Simulation summary

When anhydrite (calcium sulfate) (#63) is calculated with GGA-PBEsol, the theoretical bandgap is 6.07 eV.